First-principles data

wurtzite zinc telluride, positive charge carriers (holes) / PBEsol on HSE06 bands + spin-orbit coupling / all-valley density-of-states mass m_DOS at 300 K: 0.43 m0 / effective density of states (300 K): 0.72 ×10¹⁹ per cm³ / modeled Seebeck coefficient at a carrier concentration of 1 × 10¹⁸ cm⁻³ and 300 K: 370 μV K⁻¹ / highest model-predicted power factor (PF) at 300 K: 9.3 μW/(cm K²) / optical dielectric constant: 7.50 / static dielectric constant: 9.8
wurtzite beryllium oxide, free carriers (electrons) / PBEsol on HSE06 bands / all-valley density-of-states mass m_DOS at 300 K: 0.59 m0 / effective density of states (300 K): 1.1 ×10¹⁹ per cm³ / modeled Seebeck coefficient at a carrier concentration of 1 × 10¹⁸ cm⁻³ and 300 K: -390 μV K⁻¹ / highest model-predicted power factor (PF) at 300 K: 29 μW/(cm K²) / optical dielectric constant: 2.90 / static dielectric constant: 6.9
monoclinic Ge2SeS (space group P21/m, No. 11), positive charge carriers (holes) / PBEsol on HSE06 bands / all-valley density-of-states mass m_DOS at 300 K: 1.3 m0 / effective density of states (300 K): 3.9 ×10¹⁹ per cm³ / modeled Seebeck coefficient at a carrier concentration of 1 × 10¹⁸ cm⁻³ and 300 K: 510 μV K⁻¹ / highest model-predicted power factor (PF) at 300 K: 6.3 μW/(cm K²) / optical dielectric constant: 11.9 / static dielectric constant: 19.5
cubic Al8SbAs7 (space group F-43m, No. 216), free carriers (electrons) / PBEsol on HSE06 bands / all-valley density-of-states mass m_DOS at 300 K: 0.26 m0 / effective density of states (300 K): 0.33 ×10¹⁹ per cm³ / modeled Seebeck coefficient at a carrier concentration of 1 × 10¹⁸ cm⁻³ and 300 K: -260 μV K⁻¹ / highest model-predicted power factor (PF) at 300 K: 9.8 μW/(cm K²) / optical dielectric constant: 8.70 / static dielectric constant: 10.6
chalcopyrite copper aluminum disulfide, free carriers (electrons) / PBEsol on HSE06 bands / all-valley density-of-states mass m_DOS at 300 K: 0.56 m0 / effective density of states (300 K): 1.0 ×10¹⁹ per cm³ / modeled Seebeck coefficient at a carrier concentration of 1 × 10¹⁸ cm⁻³ and 300 K: -370 μV K⁻¹ / highest model-predicted power factor (PF) at 300 K: 16 μW/(cm K²) / optical dielectric constant: 5.60 / static dielectric constant: 7.5
cubic In7GaP8 (space group F-43m, No. 216), positive charge carriers (holes) / PBEsol on HSE06 bands + spin-orbit coupling / all-valley density-of-states mass m_DOS at 300 K: 0.93 m0 / effective density of states (300 K): 2.3 ×10¹⁹ per cm³ / modeled Seebeck coefficient at a carrier concentration of 1 × 10¹⁸ cm⁻³ and 300 K: 450 μV K⁻¹ / highest model-predicted power factor (PF) at 300 K: 22 μW/(cm K²) / optical dielectric constant: 9.50 / static dielectric constant: 12.4
cubic Zn4TeSe3 (space group P-43m, No. 215), free carriers (electrons) / PBEsol on HSE06 bands / all-valley density-of-states mass m_DOS at 300 K: 0.14 m0 / effective density of states (300 K): 0.14 ×10¹⁹ per cm³ / modeled Seebeck coefficient at a carrier concentration of 1 × 10¹⁸ cm⁻³ and 300 K: -220 μV K⁻¹ / highest model-predicted power factor (PF) at 300 K: 5.9 μW/(cm K²) / optical dielectric constant: 6.60 / static dielectric constant: 9.5
zinc-blende magnesium sulfide, positive charge carriers (holes) / PBEsol on HSE06 bands + spin-orbit coupling / all-valley density-of-states mass m_DOS at 300 K: 3.5 m0 / effective density of states (300 K): 17 ×10¹⁹ per cm³ / modeled Seebeck coefficient at a carrier concentration of 1 × 10¹⁸ cm⁻³ and 300 K: 630 μV K⁻¹ / highest model-predicted power factor (PF) at 300 K: 8.6 μW/(cm K²) / optical dielectric constant: 3.70 / static dielectric constant: 6.3
cubic MgCd7Te8 (space group F-43m, No. 216), free carriers (electrons) / PBEsol on HSE06 bands + spin-orbit coupling / all-valley density-of-states mass m_DOS at 300 K: 0.11 m0 / effective density of states (300 K): 0.092 ×10¹⁹ per cm³ / modeled Seebeck coefficient at a carrier concentration of 1 × 10¹⁸ cm⁻³ and 300 K: -200 μV K⁻¹ / highest model-predicted power factor (PF) at 300 K: 8.1 μW/(cm K²) / optical dielectric constant: 6.90 / static dielectric constant: 9.8
alpha-quartz SiO2 (space group P3221), electrons / PBEsol on HSE06 bands / all-valley density-of-states mass m_DOS at 300 K: 0.50 m0 / effective density of states (300 K): 0.88 ×10¹⁹ per cm³ / modeled Seebeck coefficient at a carrier concentration of 1 × 10¹⁸ cm⁻³ and 300 K: -350 μV K⁻¹ / highest model-predicted power factor (PF) at 300 K: 4.8 μW/(cm K²) / optical dielectric constant: 2.30 / static dielectric constant: 4.5
beta-germanium nitride (space group P63/m, No. 176), positive charge carriers (holes) / PBEsol on HSE06 bands (remark: At their thermal speed the carriers would travel less than 0.5 nm between collisions, so transport in bands, which the calculation assumes, doesn't hold) / all-valley density-of-states mass m_DOS at 300 K: 5.9 m0 / effective density of states (300 K): 36 ×10¹⁹ per cm³ / modeled Seebeck coefficient at a carrier concentration of 1 × 10¹⁸ cm⁻³ and 300 K: 660 μV K⁻¹ / highest model-predicted power factor (PF) at 300 K: 3.6 μW/(cm K²) / optical dielectric constant: 4.50 / static dielectric constant: 9.2
zinc-blende magnesium selenide (space group F-43m, No. 216), free carriers (electrons) / PBEsol on HSE06 bands / all-valley density-of-states mass m_DOS at 300 K: 0.21 m0 / effective density of states (300 K): 0.24 ×10¹⁹ per cm³ / modeled Seebeck coefficient at a carrier concentration of 1 × 10¹⁸ cm⁻³ and 300 K: -250 μV K⁻¹ / highest model-predicted power factor (PF) at 300 K: 3.5 μW/(cm K²) / optical dielectric constant: 4.20 / static dielectric constant: 6.7
beta-InSe (space group P63/mmc), electrons / PBEsol on HSE06 bands / all-valley density-of-states mass m_DOS at 300 K: 0.13 m0 / effective density of states (300 K): 0.12 ×10¹⁹ per cm³ / modeled Seebeck coefficient at a carrier concentration of 1 × 10¹⁸ cm⁻³ and 300 K: -220 μV K⁻¹ / highest model-predicted power factor (PF) at 300 K: 8.5 μW/(cm K²) / optical dielectric constant: 6.80 / static dielectric constant: 9.3
monoclinic HZO (space group P21, No. 4), positive charge carriers (holes) / PBEsol on HSE06 bands + spin-orbit coupling / all-valley density-of-states mass m_DOS at 300 K: 2.6 m0 / effective density of states (300 K): 10 ×10¹⁹ per cm³ / modeled Seebeck coefficient at a carrier concentration of 1 × 10¹⁸ cm⁻³ and 300 K: 560 μV K⁻¹ / highest model-predicted power factor (PF) at 300 K: 3.5 μW/(cm K²) / optical dielectric constant: 4.60 / static dielectric constant: 24.9
zinc-blende cadmium sulfide (space group F-43m, No. 216), positive charge carriers (holes) / PBEsol on HSE06 bands + spin-orbit coupling (remark: The power factor isn't converged with the carriers' mesh of wavevectors) / all-valley density-of-states mass m_DOS at 300 K: 1.6 m0 / effective density of states (300 K): 5.2 ×10¹⁹ per cm³ / modeled Seebeck coefficient at a carrier concentration of 1 × 10¹⁸ cm⁻³ and 300 K: 530 μV K⁻¹ / highest model-predicted power factor (PF) at 300 K: 11 μW/(cm K²) / optical dielectric constant: 5.30 / static dielectric constant: 9.2
rutile SnO2 (space group P42/mnm), electrons / PBEsol on HSE06 bands / all-valley density-of-states mass m_DOS at 300 K: 0.23 m0 / effective density of states (300 K): 0.28 ×10¹⁹ per cm³ / modeled Seebeck coefficient at a carrier concentration of 1 × 10¹⁸ cm⁻³ and 300 K: -260 μV K⁻¹ / highest model-predicted power factor (PF) at 300 K: 4.6 μW/(cm K²) / optical dielectric constant: 4.00 / static dielectric constant: 11.9
ferroelectric LiTaO3 (space group R3c), electrons / PBEsol on HSE06 bands + spin-orbit coupling / all-valley density-of-states mass m_DOS at 300 K: 2.8 m0 / effective density of states (300 K): 12 ×10¹⁹ per cm³ / modeled Seebeck coefficient at a carrier concentration of 1 × 10¹⁸ cm⁻³ and 300 K: -570 μV K⁻¹ / highest model-predicted power factor (PF) at 300 K: 5.3 μW/(cm K²) / optical dielectric constant: 4.30 / static dielectric constant: 37.4
InAl3P4 (space group P-43m), electrons / PBEsol on HSE06 bands + spin-orbit coupling / all-valley density-of-states mass m_DOS at 300 K: 0.84 m0 / effective density of states (300 K): 1.9 ×10¹⁹ per cm³ / modeled Seebeck coefficient at a carrier concentration of 1 × 10¹⁸ cm⁻³ and 300 K: -430 μV K⁻¹ / highest model-predicted power factor (PF) at 300 K: 27 μW/(cm K²) / optical dielectric constant: 7.90 / static dielectric constant: 10.2
rock-salt BaO (space group Fm-3m), electrons / PBEsol on HSE06 bands / all-valley density-of-states mass m_DOS at 300 K: 1.2 m0 / effective density of states (300 K): 3.1 ×10¹⁹ per cm³ / modeled Seebeck coefficient at a carrier concentration of 1 × 10¹⁸ cm⁻³ and 300 K: -460 μV K⁻¹ / highest model-predicted power factor (PF) at 300 K: 5.9 μW/(cm K²) / optical dielectric constant: 3.70 / highest phonon energy ħω_max: 50 meV
zinc-blende aluminum phosphide, free carriers (electrons) / PBEsol on HSE06 bands (remark: The power factor isn't converged with the carriers' mesh of wavevectors) / all-valley density-of-states mass m_DOS at 300 K: 0.74 m0 / effective density of states (300 K): 1.6 ×10¹⁹ per cm³ / modeled Seebeck coefficient at a carrier concentration of 1 × 10¹⁸ cm⁻³ and 300 K: -400 μV K⁻¹ / highest model-predicted power factor (PF) at 300 K: 38 μW/(cm K²) / optical dielectric constant: 7.30 / static dielectric constant: 9.5
tetragonal germanium disulfide (space group I-42d, No. 122), free carriers (electrons) / PBEsol on HSE06 bands + spin-orbit coupling / all-valley density-of-states mass m_DOS at 300 K: 2.2 m0 / effective density of states (300 K): 8.1 ×10¹⁹ per cm³ / modeled Seebeck coefficient at a carrier concentration of 1 × 10¹⁸ cm⁻³ and 300 K: -530 μV K⁻¹ / highest model-predicted power factor (PF) at 300 K: 4.5 μW/(cm K²) / optical dielectric constant: 5.10 / static dielectric constant: 8.2
geikielite (MgTiO3) (space group R-3), holes / PBEsol on HSE06 bands + spin-orbit coupling (remark: At their thermal speed the carriers would travel less than 0.5 nm between collisions, so transport in bands, which the calculation assumes, doesn't hold) / all-valley density-of-states mass m_DOS at 300 K: 12 m0 / effective density of states (300 K): 110 ×10¹⁹ per cm³ / modeled Seebeck coefficient at a carrier concentration of 1 × 10¹⁸ cm⁻³ and 300 K: 750 μV K⁻¹ / highest model-predicted power factor (PF) at 300 K: 11 μW/(cm K²) / optical dielectric constant: 4.10 / static dielectric constant: 18.6
cubic Zn4Se3S (space group P-43m, No. 215), free carriers (electrons) / PBEsol on HSE06 bands / all-valley density-of-states mass m_DOS at 300 K: 0.15 m0 / effective density of states (300 K): 0.15 ×10¹⁹ per cm³ / modeled Seebeck coefficient at a carrier concentration of 1 × 10¹⁸ cm⁻³ and 300 K: -220 μV K⁻¹ / highest model-predicted power factor (PF) at 300 K: 4.9 μW/(cm K²) / optical dielectric constant: 5.80 / static dielectric constant: 9.0
chalcopyrite cadmium silicon arsenide, free carriers (electrons) / PBEsol on HSE06 bands / all-valley density-of-states mass m_DOS at 300 K: 0.087 m0 / effective density of states (300 K): 0.064 ×10¹⁹ per cm³ / modeled Seebeck coefficient at a carrier concentration of 1 × 10¹⁸ cm⁻³ and 300 K: -170 μV K⁻¹ / highest model-predicted power factor (PF) at 300 K: 18 μW/(cm K²) / optical dielectric constant: 10.8 / static dielectric constant: 13.3
GaAl3As4 (space group P-43m), electrons / PBEsol on HSE06 bands / all-valley density-of-states mass m_DOS at 300 K: 0.16 m0 / effective density of states (300 K): 0.16 ×10¹⁹ per cm³ / modeled Seebeck coefficient at a carrier concentration of 1 × 10¹⁸ cm⁻³ and 300 K: -210 μV K⁻¹ / highest model-predicted power factor (PF) at 300 K: 14 μW/(cm K²) / optical dielectric constant: 8.80 / static dielectric constant: 10.8
wurtzite magnesium telluride, positive charge carriers (holes) / PBEsol on HSE06 bands + spin-orbit coupling / all-valley density-of-states mass m_DOS at 300 K: 1.5 m0 / effective density of states (300 K): 4.7 ×10¹⁹ per cm³ / modeled Seebeck coefficient at a carrier concentration of 1 × 10¹⁸ cm⁻³ and 300 K: 500 μV K⁻¹ / highest model-predicted power factor (PF) at 300 K: 6.4 μW/(cm K²) / optical dielectric constant: 5.00 / static dielectric constant: 7.4
magnesium aluminate spinel (space group Fd-3m, No. 227), free carriers (electrons) / PBEsol on HSE06 bands / all-valley density-of-states mass m_DOS at 300 K: 0.39 m0 / effective density of states (300 K): 0.61 ×10¹⁹ per cm³ / modeled Seebeck coefficient at a carrier concentration of 1 × 10¹⁸ cm⁻³ and 300 K: -320 μV K⁻¹ / highest model-predicted power factor (PF) at 300 K: 8.7 μW/(cm K²) / optical dielectric constant: 2.80 / static dielectric constant: 7.7
zircon-type scandium vanadate (space group I41/amd, No. 141), positive charge carriers (holes) / PBEsol on HSE06 bands / all-valley density-of-states mass m_DOS at 300 K: 4.1 m0 / effective density of states (300 K): 21 ×10¹⁹ per cm³ / modeled Seebeck coefficient at a carrier concentration of 1 × 10¹⁸ cm⁻³ and 300 K: 620 μV K⁻¹ / highest model-predicted power factor (PF) at 300 K: 3.5 μW/(cm K²) / optical dielectric constant: 4.30 / static dielectric constant: 18.5
beta-gallium selenide, positive charge carriers (holes) / PBEsol on HSE06 bands + spin-orbit coupling / all-valley density-of-states mass m_DOS at 300 K: 0.65 m0 / effective density of states (300 K): 1.3 ×10¹⁹ per cm³ / modeled Seebeck coefficient at a carrier concentration of 1 × 10¹⁸ cm⁻³ and 300 K: 400 μV K⁻¹ / highest model-predicted power factor (PF) at 300 K: 7.2 μW/(cm K²) / optical dielectric constant: 6.60 / static dielectric constant: 8.7
2H-tungsten disulfide (space group P63/mmc, No. 194), positive charge carriers (holes) / PBEsol on HSE06 bands / all-valley density-of-states mass m_DOS at 300 K: 0.62 m0 / effective density of states (300 K): 1.2 ×10¹⁹ per cm³ / modeled Seebeck coefficient at a carrier concentration of 1 × 10¹⁸ cm⁻³ and 300 K: 380 μV K⁻¹ / highest model-predicted power factor (PF) at 300 K: 37 μW/(cm K²) / optical dielectric constant: 10.1 / static dielectric constant: 10.1
cristobalite-like germanium diselenide (space group I-42d, No. 122), free carriers (electrons) / PBEsol on HSE06 bands + spin-orbit coupling / all-valley density-of-states mass m_DOS at 300 K: 1.1 m0 / effective density of states (300 K): 2.7 ×10¹⁹ per cm³ / modeled Seebeck coefficient at a carrier concentration of 1 × 10¹⁸ cm⁻³ and 300 K: -470 μV K⁻¹ / highest model-predicted power factor (PF) at 300 K: 5.6 μW/(cm K²) / optical dielectric constant: 6.80 / static dielectric constant: 10.7
Cu2O (space group Pn-3m), electrons / PBEsol on HSE06 bands / all-valley density-of-states mass m_DOS at 300 K: 0.86 m0 / effective density of states (300 K): 2.0 ×10¹⁹ per cm³ / modeled Seebeck coefficient at a carrier concentration of 1 × 10¹⁸ cm⁻³ and 300 K: -440 μV K⁻¹ / highest model-predicted power factor (PF) at 300 K: 32 μW/(cm K²) / optical dielectric constant: 7.20 / static dielectric constant: 8.1